Relaxed structures from a DFT study of interstitial Ta at the perfect screw dislocation in Si (Fd-3m)

They can include metastable forms and reference structures, such as a clean host or a free molecule. Learned potentials proposed many of the starting structures, and made any amorphous part.

The defect in the dipole's cell (Si576Ta, charge +1), relaxed in r2SCAN:
577
Lattice="20.3435 -18.8596 1.9249 19.8426 18.8596 -1.9245 0 0 15.3992" pbc="T T T"
Si 28.897 9.819 -0.967
Si 26.662 9.082 -0.748
Si 24.429 5.969 -0.582
Si 13.286 6.602 -0.608
Si 13.293 8.958 -0.648
Si 24.416 13.01 -0.579
Si 17.766 5.879 -0.467
Si 19.982 6.691 -0.474
Si 19.977 9.045 -0.496
Si 15.511 9.769 -0.529
Si 22.199 9.847 -0.548
Si 15.508 12.127 -0.478
Si 22.193 12.205 -0.483
Si 17.726 12.934 -0.423
Si 17.789 3.525 -0.348
Si 17.708 15.289 -0.285
Si 19.917 16.105 -0.279
Si 39.057 0.387 0.023
Si 19.85 18.457 -0.035
Si 5.597 0.44 0.081
Si 28.756 0.543 0.208
Si 13.507 -2.815 0.337
Si 26.554 -2.536 0.428
Si 5.489 2.784 0.36
Si 34.527 3.472 0.388
Si 32.307 2.653 0.505
Si 11.323 -3.704 0.63
Si 7.721 3.504 0.612
Si 11.312 -6.021 0.706
Si 7.717 5.878 0.715
Si 30.025 6.677 0.832
Si 30.029 9.035 0.91
Si 29.123 -8.977 1.014
Si 9.06 -6.684 1.035
Si 29.106 -6.574 1.032
Si 9.937 9.002 1.022
Si 27.773 6.016 1.143
Si 9.934 6.639 1.072
Si 27.759 3.699 1.199
Si 12.17 9.754 1.235
Si 25.551 9.853 1.227
Si 31.352 -5.896 1.28
Si 25.549 12.217 1.296
Si 31.253 -3.531 1.423
Si 6.766 -2.666 1.374
Si 12.207 2.669 1.351
Si 25.533 2.908 1.429
Si 14.415 5.838 1.358
Si 16.636 6.644 1.438
Si 23.323 6.72 1.373
Si 16.633 9 1.407
Si 23.322 9.075 1.361
Si 18.852 9.807 1.435
Si 14.39 12.913 1.439
Si 4.548 -3.487 1.501
Si 14.427 3.481 1.485
Si 21.102 5.921 1.456
Si 18.844 12.162 1.492
Si 21.061 12.968 1.469
Si 33.515 -2.796 1.624
Si 10.284 -0.553 1.594
Si 25.401 0.59 1.647
Si 18.911 2.745 1.608
Si 21.118 3.569 1.56
Si 21.032 15.322 1.615
Si 33.456 -0.449 1.848
Si 23.279 -0.333 1.785
Si 16.773 -0.429 1.927
Si 12.405 0.346 1.871
Si 2.197 0.415 1.91
Si 18.975 0.395 1.857
Si 35.69 0.36 1.933
Si 23.292 -2.687 2.037
Si 6.677 -0.342 2.027
Si 21.146 -3.545 2.105
Si 19.158 -16.121 2.184
Si 21.37 -15.306 2.204
Si 16.83 -2.781 2.151
Si 21.351 -12.95 2.331
Si 19.076 -6.707 2.315
Si 21.286 -5.892 2.318
Si 14.62 -3.589 2.271
Si 35.653 2.705 2.268
Si 4.362 3.569 2.286
Si 16.883 -12.222 2.368
Si 23.57 -12.148 2.41
Si 16.874 -9.864 2.414
Si 23.573 -9.79 2.439
Si 19.094 -9.061 2.37
Si 14.635 -5.943 2.404
Si 14.66 -13.025 2.457
Si 25.803 -6.622 2.539
Si 10.155 -2.776 2.499
Si 31.166 3.481 2.543
Si 12.421 -9.088 2.612
Si 25.795 -8.985 2.594
Si 12.421 -6.74 2.619
Si 28.847 0.539 2.717
Si 8.815 2.863 2.659
Si 31.159 5.847 2.682
Si 26.545 -2.541 2.882
Si 8.711 0.557 2.929
Si 28.9 9.831 2.89
Si 7.939 -5.867 3.028
Si 28.03 -5.898 3.039
Si 28.918 2.847 3.026
Si 7.948 -3.499 3.15
Si 11.067 5.837 3.065
Si 26.672 6.723 3.131
Si 26.669 9.08 3.131
Si 32.519 -6.753 3.184
Si 11.065 3.472 3.185
Si 13.29 6.625 3.245
Si 13.289 8.986 3.203
Si 24.442 5.962 3.301
Si 15.512 9.778 3.32
Si 22.195 9.842 3.305
Si 24.411 12.999 3.262
Si 26.72 -0.248 3.376
Si 24.446 3.611 3.389
Si 17.759 5.872 3.383
Si 19.977 6.681 3.38
Si 19.974 9.037 3.356
Si 15.508 12.134 3.37
Si 22.19 12.198 3.366
Si 17.724 12.942 3.428
Si 34.72 -3.59 3.499
Si 30.356 -2.796 3.525
Si 3.397 -2.719 3.485
Si 15.564 2.697 3.464
Si 22.238 2.802 3.502
Si 17.778 3.516 3.501
Si 36.932 -2.781 3.576
Si 17.7 15.298 3.565
Si 19.909 16.11 3.574
Si 22.276 0.456 3.715
Si 24.603 -3.527 3.818
Si 3.241 -0.379 3.824
Si 20.096 -0.387 3.807
Si 36.873 -0.428 3.803
Si 15.602 0.355 3.807
Si 39.082 0.387 3.845
Si 19.833 18.46 3.839
Si 13.379 -0.462 3.917
Si 5.406 0.433 3.899
Si 32.488 0.359 3.896
Si 28.221 -3.678 3.965
Si 20.153 -2.738 4.046
Si 22.496 -16.095 4.102
Si 18.03 -15.345 4.141
Si 17.945 -3.567 4.101
Si 17.977 -5.922 4.238
Si 13.49 -2.805 4.19
Si 30.363 -0.529 4.206
Si 5.474 2.79 4.212
Si 18.009 -12.988 4.273
Si 24.69 -12.938 4.338
Si 20.23 -12.181 4.264
Si 20.223 -9.824 4.298
Si 22.447 -9.023 4.343
Si 15.758 -6.725 4.318
Si 22.425 -6.663 4.273
Si 34.523 3.491 4.254
Si 13.546 -12.241 4.428
Si 15.763 -9.083 4.355
Si 24.642 -5.848 4.377
Si 11.259 -3.528 4.446
Si 32.301 2.686 4.393
Si 26.914 -12.166 4.519
Si 13.544 -9.888 4.492
Si 26.927 -9.814 4.539
Si 11.269 -5.901 4.543
Si 7.66 3.674 4.501
Si 7.677 5.991 4.585
Si 30.031 6.65 4.674
Si 30.025 9.014 4.753
Si 29.18 -9.156 4.867
Si 29.207 -6.834 4.889
Si 9.054 -6.666 4.895
Si 9.94 6.613 4.942
Si 9.966 8.955 4.911
Si 27.815 5.883 5.003
Si 31.439 -6.051 5.123
Si 27.857 3.502 5.076
Si 12.184 9.745 5.123
Si 25.535 9.873 5.076
Si 6.772 -2.698 5.195
Si 12.212 2.645 5.229
Si 14.412 5.828 5.206
Si 23.315 6.718 5.232
Si 23.315 9.074 5.216
Si 25.533 12.227 5.151
Si 31.577 -3.73 5.279
Si 4.551 -3.504 5.34
Si 25.622 2.801 5.283
Si 14.432 3.466 5.338
Si 21.098 5.912 5.311
Si 16.633 6.641 5.289
Si 16.631 8.999 5.257
Si 18.851 9.808 5.284
Si 18.846 12.165 5.34
Si 14.409 12.903 5.307
Si 21.065 12.975 5.318
Si 25.701 0.448 5.419
Si 8.688 0.527 5.45
Si 21.116 3.556 5.418
Si 33.709 -2.808 5.481
Si 18.904 2.743 5.455
Si 21.039 15.331 5.462
Si 23.434 -0.34 5.623
Ta 25.956 -2.011 5.692
Si 6.57 -0.375 5.733
Si 16.778 -0.433 5.73
Si 33.67 -0.444 5.728
Si 18.967 0.391 5.687
Si 2.197 0.415 5.809
Si 35.834 0.37 5.789
Si 23.569 -2.69 5.893
Si 12.296 0.319 5.863
Si 19.167 -16.123 6.027
Si 21.379 -15.314 6.048
Si 21.338 -3.559 5.967
Si 16.82 -2.783 5.997
Si 14.611 -3.595 6.117
Si 35.683 2.71 6.112
Si 4.359 3.57 6.142
Si 21.357 -12.958 6.178
Si 16.889 -12.21 6.221
Si 19.109 -9.05 6.224
Si 19.097 -6.693 6.173
Si 14.633 -5.949 6.246
Si 21.331 -5.908 6.186
Si 14.667 -13.012 6.319
Si 23.577 -12.159 6.258
Si 16.885 -9.852 6.267
Si 23.573 -9.802 6.285
Si 12.413 -9.091 6.434
Si 25.801 -9.026 6.427
Si 12.411 -6.734 6.42
Si 25.803 -6.662 6.355
Si 28.184 -3.658 6.43
Si 8.823 2.745 6.369
Si 31.131 3.475 6.433
Si 10.159 -2.887 6.492
Si 31.14 5.846 6.545
Si 28.05 -5.993 6.719
Si 30.373 -0.593 6.714
Si 28.895 9.81 6.732
Si 10.264 -0.583 6.772
Si 7.919 -5.863 6.888
Si 11.053 5.818 6.929
Si 26.663 6.715 6.931
Si 26.661 9.067 6.95
Si 7.913 -3.499 7.029
Si 28.917 2.741 7.045
Si 11.033 3.456 7.021
Si 32.539 -6.763 7.09
Si 30.353 -2.9 7.069
Si 24.452 5.903 7.12
Si 13.287 6.594 7.098
Si 13.3 8.947 7.061
Si 24.412 13.011 7.123
Si 24.467 3.532 7.228
Si 17.762 5.88 7.234
Si 19.98 6.688 7.23
Si 19.974 9.044 7.208
Si 15.515 9.766 7.178
Si 22.195 9.852 7.156
Si 15.518 12.122 7.231
Si 22.188 12.209 7.221
Si 3.414 -2.719 7.328
Si 15.576 2.707 7.321
Si 22.248 2.748 7.339
Si 17.731 12.935 7.283
Si 34.777 -3.603 7.394
Si 17.785 3.525 7.353
Si 17.722 15.289 7.434
Si 19.925 16.108 7.432
Si 36.964 -2.781 7.46
Si 20.09 -0.405 7.626
Si 32.404 0.322 7.605
Si 15.727 0.365 7.642
Si 22.304 0.391 7.561
Si 13.563 -0.452 7.732
Si 26.702 -0.537 7.75
Si 3.371 -0.376 7.683
Si 36.88 -0.43 7.702
Si 39.068 0.391 7.719
Si 19.853 18.46 7.667
Si 5.596 0.44 7.781
Si 17.973 -3.568 7.917
Si 20.204 -2.753 7.871
Si 22.49 -16.092 7.963
Si 18.049 -15.332 7.986
Si 24.807 -3.515 7.991
Si 13.494 -2.812 8.036
Si 28.764 0.518 7.973
Si 18.022 -12.979 8.12
Si 20.241 -12.174 8.11
Si 20.237 -9.817 8.148
Si 22.471 -6.657 8.139
Si 17.972 -5.922 8.085
Si 5.487 2.784 8.061
Si 34.533 3.474 8.092
Si 24.693 -12.935 8.197
Si 15.758 -9.082 8.205
Si 22.463 -9.017 8.195
Si 15.75 -6.725 8.167
Si 24.707 -5.869 8.237
Si 32.314 2.651 8.217
Si 13.53 -12.231 8.282
Si 13.529 -9.866 8.339
Si 11.312 -3.706 8.329
Si 27.001 -2.759 8.343
Si 7.719 3.505 8.314
Si 26.908 -12.14 8.416
Si 26.918 -9.79 8.415
Si 11.307 -6.024 8.406
Si 7.714 5.879 8.42
Si 30.02 6.666 8.533
Si 30.025 9.026 8.609
Si 29.166 -9.099 8.695
Si 29.187 -6.751 8.687
Si 9.056 -6.69 8.734
Si 27.768 5.995 8.846
Si 9.932 6.631 8.793
Si 9.938 8.991 8.752
Si 27.76 3.673 8.909
Si 12.172 9.745 8.943
Si 25.55 9.847 8.922
Si 31.391 -5.933 8.964
Si 23.324 9.059 9.049
Si 25.547 12.212 8.993
Si 31.414 -3.558 9.091
Si 6.758 -2.664 9.076
Si 12.202 2.674 9.06
Si 14.413 5.839 9.064
Si 21.108 5.899 9.148
Si 16.633 6.645 9.141
Si 23.329 6.698 9.057
Si 16.63 9.002 9.115
Si 18.849 9.81 9.138
Si 14.389 12.908 9.146
Si 4.54 -3.486 9.203
Si 25.581 2.76 9.158
Si 14.423 3.482 9.187
Si 18.841 12.165 9.2
Si 21.057 12.974 9.173
Si 33.627 -2.807 9.301
Si 10.279 -0.552 9.291
Si 18.913 2.734 9.299
Si 21.127 3.54 9.254
Si 21.03 15.326 9.328
Si 33.49 -0.461 9.545
Si 23.328 -0.388 9.548
Si 18.981 0.382 9.546
Si 25.493 0.395 9.491
Si 16.775 -0.434 9.616
Si 12.399 0.349 9.572
Si 2.199 0.418 9.612
Si 35.711 0.362 9.631
Si 6.674 -0.34 9.729
Si 21.318 -3.545 9.827
Si 16.834 -2.787 9.825
Si 23.542 -2.723 9.811
Si 19.163 -16.118 9.883
Si 21.373 -15.305 9.903
Si 21.352 -12.951 10.031
Si 19.098 -6.7 10.016
Si 21.319 -5.895 10.024
Si 14.62 -3.593 9.952
Si 35.662 2.706 9.969
Si 4.364 3.574 9.988
Si 16.888 -12.218 10.068
Si 23.571 -12.153 10.11
Si 16.882 -9.861 10.113
Si 23.573 -9.797 10.142
Si 19.105 -9.056 10.07
Si 14.633 -5.946 10.1
Si 14.665 -13.023 10.158
Si 25.808 -6.651 10.231
Si 10.147 -2.776 10.196
Si 12.417 -9.093 10.311
Si 25.794 -9.002 10.295
Si 12.418 -6.745 10.316
Si 31.16 3.482 10.252
Si 28.157 -3.616 10.393
Si 8.814 2.866 10.361
Si 31.157 5.847 10.385
Si 28.054 -5.953 10.539
Si 28.802 0.553 10.495
Si 8.71 0.559 10.629
Si 28.896 9.828 10.587
Si 7.935 -5.87 10.726
Si 7.943 -3.501 10.847
Si 28.911 2.862 10.757
Si 11.059 5.851 10.787
Si 26.664 6.718 10.826
Si 26.666 9.074 10.826
Si 32.522 -6.764 10.889
Si 11.061 3.481 10.898
Si 13.28 8.992 10.915
Si 30.309 -2.814 11.033
Si 24.441 5.934 10.977
Si 13.287 6.63 10.953
Si 19.976 9.034 11.05
Si 15.506 9.781 11.029
Si 22.196 9.84 10.992
Si 24.413 12.998 10.96
Si 24.448 3.58 11.067
Si 17.76 5.868 11.077
Si 19.979 6.677 11.068
Si 15.495 12.138 11.083
Si 22.191 12.196 11.061
Si 17.714 12.944 11.136
Si 34.72 -3.597 11.225
Si 3.396 -2.716 11.192
Si 15.562 2.694 11.159
Si 22.237 2.773 11.199
Si 17.777 3.511 11.191
Si 36.929 -2.784 11.295
Si 17.681 15.299 11.287
Si 19.897 16.11 11.287
Si 26.759 -0.348 11.359
Si 22.26 0.424 11.445
Si 3.241 -0.376 11.527
Si 20.078 -0.401 11.499
Si 36.878 -0.43 11.508
Si 15.596 0.352 11.495
Si 39.084 0.387 11.548
Si 19.83 18.46 11.544
Si 13.373 -0.465 11.611
Si 32.5 0.349 11.581
Si 5.407 0.437 11.602
Si 20.14 -2.755 11.7
Si 22.498 -16.092 11.803
Si 18.036 -15.343 11.841
Si 17.936 -3.574 11.762
Si 24.639 -3.496 11.832
Si 30.379 -0.562 11.844
Si 17.975 -5.927 11.93
Si 13.485 -2.809 11.874
Si 5.475 2.795 11.914
Si 18.012 -12.987 11.973
Si 24.691 -12.933 12.041
Si 20.232 -12.18 11.964
Si 20.225 -9.823 12
Si 22.448 -9.019 12.046
Si 15.757 -6.729 12.012
Si 22.442 -6.661 11.982
Si 34.523 3.487 11.952
Si 13.544 -12.242 12.127
Si 15.761 -9.085 12.052
Si 24.662 -5.851 12.086
Si 11.255 -3.529 12.137
Si 26.854 -2.669 12.051
Si 32.301 2.678 12.088
Si 26.914 -12.156 12.224
Si 13.543 -9.89 12.19
Si 26.917 -9.802 12.247
Si 11.266 -5.903 12.24
Si 7.661 3.682 12.203
Si 7.675 6.001 12.287
Si 30.024 6.656 12.373
Si 29.155 -6.709 12.545
Si 30.023 9.018 12.452
Si 29.145 -9.064 12.55
Si 9.052 -6.669 12.591
Si 9.92 6.676 12.644
Si 9.922 9.046 12.616
Si 27.806 5.897 12.705
Si 31.408 -6.037 12.803
Si 27.806 3.526 12.785
Si 12.161 9.773 12.824
Si 25.536 9.874 12.772
Si 25.536 12.227 12.848
Si 31.415 -3.721 12.926
Si 6.776 -2.698 12.896
Si 12.216 2.641 12.928
Si 14.415 5.827 12.906
Si 23.311 6.725 12.905
Si 23.315 9.077 12.9
Si 4.556 -3.504 13.04
Si 25.561 2.83 12.995
Si 14.435 3.464 13.038
Si 21.095 5.918 12.999
Si 16.636 6.638 12.986
Si 16.633 8.997 12.956
Si 18.854 9.806 12.98
Si 18.847 12.163 13.038
Si 14.373 12.916 13.01
Si 21.067 12.971 13.015
Si 8.69 0.528 13.15
Si 18.897 2.743 13.145
Si 21.104 3.565 13.099
Si 33.594 -2.815 13.158
Si 25.633 0.499 13.237
Si 21.044 15.328 13.161
Si 33.658 -0.452 13.424
Si 6.572 -0.374 13.432
Si 16.759 -0.435 13.419
Si 23.422 -0.355 13.363
Si 18.941 0.391 13.369
Si 2.196 0.416 13.512
Si 35.826 0.361 13.488
Si 23.402 -2.706 13.627
Si 12.3 0.315 13.563
Si 19.169 -16.123 13.728
Si 21.38 -15.313 13.749
Si 21.217 -3.537 13.659
Si 16.801 -2.786 13.664
Si 14.6 -3.599 13.798
Si 35.678 2.703 13.81
Si 4.361 3.575 13.843
Si 21.357 -12.957 13.879
Si 16.886 -12.214 13.92
Si 19.1 -9.054 13.922
Si 19.089 -6.699 13.87
Si 14.63 -5.952 13.939
Si 21.306 -5.888 13.874
Si 14.664 -13.016 14.018
Si 23.576 -12.154 13.961
Si 16.879 -9.857 13.965
Si 23.567 -9.797 13.99
Si 12.411 -9.09 14.132
Si 25.792 -9.012 14.139
Si 12.408 -6.734 14.117
Si 25.782 -6.647 14.071
Si 8.825 2.747 14.066
Si 31.127 3.485 14.122
Si 27.958 -3.476 14.219
Si 10.168 -2.887 14.191
Si 31.139 5.854 14.24
Si 27.989 -5.844 14.377
Si 30.359 -0.582 14.356
Si 10.267 -0.583 14.472
Si 7.922 -5.863 14.585
Si 11.05 5.831 14.611
Si 26.658 6.735 14.631
Si 7.921 -3.498 14.727
Si 30.209 -2.872 14.741
Si 28.91 2.77 14.727
Si 11.035 3.465 14.711
Si 32.496 -6.732 14.791
Si 24.419 3.63 14.902
Si 3.417 -2.72 15.027
Si 15.581 2.704 15.02
Si 22.218 2.797 15.034
Si 34.674 -3.59 15.094
Si 36.895 -2.782 15.163
Si 22.233 0.446 15.224
Si 20.04 -0.391 15.319
Si 26.587 -0.256 15.254
Si 32.384 0.324 15.288
Si 15.73 0.362 15.343
Si 13.568 -0.457 15.432
Si 3.373 -0.377 15.383
Si 36.865 -0.431 15.407
Si 20.082 -2.744 15.543
Si 17.894 -3.568 15.612
Si 24.449 -3.497 15.596
Si 22.491 -16.09 15.664
Si 18.044 -15.338 15.685
Si 18.016 -12.985 15.82
Si 20.234 -12.18 15.81
Si 20.224 -9.824 15.848
Si 22.435 -6.662 15.834
Si 17.956 -5.922 15.779
Si 24.694 -12.927 15.899
Si 15.752 -9.084 15.903
Si 22.444 -9.019 15.896
Si 15.741 -6.728 15.864
Si 24.652 -5.841 15.937
Si 13.529 -12.229 15.979
Si 13.525 -9.866 16.038
Si 26.91 -12.127 16.119
Si 26.913 -9.774 16.116
